Computed values

With PBEsol, we obtain for Fe on the Co site in YCo2Ge2 [#139] (1 in 10) a density of states within about 0.4 eV of the Fermi level of 0.690 states/eV per atom.

With LDA, we obtain for P on the S site (site 3 of 4) in Nb3S2O2 [#6] (25% P) a density of states within about 0.4 eV of the Fermi level of 0.422 states/eV per atom.